Calculated properties

crystal	case	functional	remark	initial-state O 1s binding-energy shift (relative to its element's mean in the defect-free film) [eV]	initial-state O 1s binding-energy shift (relative to the same atom without the defect) [eV]
amorphous oxide with a metal composition of In:Ga:Zn = 10:1:1	O atom (bonded to 2 In and 1 Ga; 3.94 Å from the defect) at an O vacancy holding one H (charge -1; as H on metal; the missing O was bonded to 3 In; nearest metals In at 2.1 Å, In at 2.2 Å, In at 2.3 Å, In at 2.6 Å and In at 3.6 Å)	r2SCAN	not checked against measurements; a learned potential made the glass; it may ionize in a larger cell; metals trap two of the electrons, and in HSE06 such forms are almost never as stable as charge +1; without the cell's charged background, about 0.2 eV higher per unit of positive charge; with the core hole its sign may differ	-0.31	0.18
amorphous InGaZnO4 (cooled at 3 K/ps)	O atom (bonded to 1 In and 3 Ga; 2.95 Å from the defect) at interstitial H (charge -1; as H on metal; nearest metals Ga at 1.6 Å, In at 2.1 Å, Zn at 2.6 Å, Zn at 3.2 Å and Zn at 3.3 Å)	r2SCAN	not checked against measurements; a learned potential made the glass; usually not the lowest form at this charge; includes a lasting rearrangement of the glass; without the cell's charged background, about 0.2 eV higher per unit of positive charge; with the core hole its sign may differ	-0.10	0.14